Simulation summary

- (10-10) wurtzite ZnO surface, 8.4 Å thick: Tersoff (force field) surface energy 0.59 J m-2
- (1 0 0) ε-Cu$_3$Sn surface (Pmmn), 8.4 Å thick: PW91 (remark: doubtful: it includes the strain energy of another functional's geometry) surface energy 0.68 J m-2
- PtIrGeSi (Pmn21), (100) surface, 3.6 Å film: PET-OMAD-S (machine-learned potential) surface energy 1.32 J m-2
- (11-20) hexagonal HfMoN$_2$ surface (P-6m2), 4.4 Å thick: DFT (PBE) (remark: doubtful: it includes the strain energy of another functional's geometry) surface energy 2.33 J m-2
- (1 0 0) tetragonal BVS$_4$ surface (I-4), 12.6 Å thick: DFT (PBEsol) surface energy 0.23 J m-2
- (1 1 1) fcc Pd surface, 8.9 Å thick: WC (remark: doubtful: it includes the strain energy of another functional's geometry) surface energy 1.70 J m-2; vs observed: Pd (fcc, Fm-3m): mean surface energy = 2.1 J/m²
- (11-20) trigonal PdAuCuSn$_2$ surface (P3m1), 4.4 Å thick: r2SCAN meta-GGA surface energy 0.69 J m-2
- (0 1 0) monoclinic ordered Ta$_{0.5}$Nb$_{0.5}$As$_2$ surface (Cm), 8.4 Å thick: MACE-MPA-0 (machine-learned potential) surface energy 1.56 J m-2
- Cu2SnS3 (Cc), (010) surface, 5.8 Å film: PW91 (remark: doubtful: it includes the strain energy of another functional's geometry) surface energy 0.47 J m-2
- (1 1 0) cubic AlSb surface, 8.7 Å thick: DFT (PBEsol) surface energy 0.63 J m-2
- (0 0 1) cubic Ni surface (Fm-3m), 6.9 Å thick: DFT (PBEsol) surface energy 2.62 J m-2; vs observed: Ni (fcc, Fm-3m): mean surface energy = 1.8 J/m²
- Na2ClBr (R-3m), (10-10) surface, 10.8 Å film: DFT (PBE) surface energy 0.40 J m-2
- (0 0 1) NaCl-type NaH surface, 16.8 Å thick: r2SCAN meta-GGA surface energy 0.26 J m-2
- (1 0 0) tetragonal Cs$_2$FI surface (P4/mbm), 4.4 Å thick: vdW-DF-C09 surface energy 0.27 J m-2
- (1 0 1) L10 FePt surface (P4/mmm), 17.5 Å thick: DFT (PBEsol) surface energy 2.12 J m-2
- VO$_2$(B) (C2/m), (0 0 1) face, 12.3 Å thick: MACE-MPA-0 (machine-learned potential) surface energy 0.55 J m-2
- (1 1 0) CsCl-type AuMg surface, 9.2 Å thick: PBE+D3(BJ) (remark: doubtful: it includes the strain energy of another functional's geometry) surface energy 1.36 J m-2
- (1 0 0) tetragonal CaMnBi$_2$ surface (P4/nmm), 9.1 Å thick: PET-OMat-S (machine-learned potential) (remark: not the ground state) surface energy 0.39 J m-2
- (11-20) rhombohedral ordered ZnS$_{0.6}$Se$_{0.4}$ surface (R3m), 3.9 Å thick: PET-MAD-S 1.6 (machine-learned potential) surface energy 0.39 J m-2
- (1 1 0) beta-GaN surface, 8.0 Å thick: DFT (PBE) (remark: doubtful: it includes the strain energy of another functional's geometry) surface energy 1.75 J m-2
- (1 0 0) marcasite-type NiAs$_2$ surface, 7.1 Å thick: DFT (PBE) (remark: doubtful: it includes the strain energy of another functional's geometry) surface energy 1.19 J m-2
- (0001) dhcp Al surface, 11.7 Å thick: DFT (PBE) surface energy 0.84 J m-2; vs observed: Al (Fm-3m): mean surface energy = 1.14 J/m² (at 23-32% of melting temperature, possibly oxidized surface, void annealing)
- (1 0 0) tetragonal KAg$_2$AsO$_4$ surface (I-42m), 8.8 Å thick: DFT (PBEsol) surface energy 0.30 J m-2
- (0 0 1) rock salt InAs surface (Fm-3m), 16.9 Å thick: rSCAN (remark: doubtful: it includes the strain energy of another functional's geometry) surface energy 0.39 J m-2; vs observed: InAs (F-43m): surface energy = 0.43 J/m² (single crystal, (110) face, indentation)
- (11-20) ferroelectric LiTaO$_3$ surface, 5.2 Å thick: r2SCAN meta-GGA surface energy 1.19 J m-2
- (0001) β-Sn$_3$N$_4$ surface, 5.2 Å thick: PET-OMAD-S+D3(BJ) (machine-learned potential) surface energy 1.95 J m-2
- ZrTiC2 (P4/mmm), (110) surface, 9.1 Å film: MACE-MPA-0 (machine-learned potential) surface energy 2.01 J m-2
- (0001) trigonal Rh$_3$Si$_2$ surface (P-3m1), 5.0 Å thick: DFT (PBEsol) surface energy 1.86 J m-2
- (0 0 1) bcc Fe surface (Im-3m), 10.1 Å thick: PET-OMat-S (machine-learned potential) surface energy 2.67 J m-2; vs observed: Fe (Im-3m): mean surface energy = 2.1 J/m² (generally measured just below the melting point)
- (11-20) rhombohedral SnSi$_4$C$_3$Ge$_2$ surface (R3m), 7.0 Å thick: r2SCAN meta-GGA (remark: doubtful: it includes the strain energy of another functional's geometry) surface energy 1.00 J m-2
- (11-20) hexagonal VSe surface (P6$_3$/mmc), 5.5 Å thick: r²SCAN+rVV10 (remark: not the ground state; doubtful: it includes the strain energy of another functional's geometry) surface energy 1.44 J m-2
- (11-20) trigonal ordered ZnS$_{0.75}$Se$_{0.25}$ surface (P3m1), 9.6 Å thick: revPBE (remark: doubtful: it includes the strain energy of another functional's geometry) surface energy 0.33 J m-2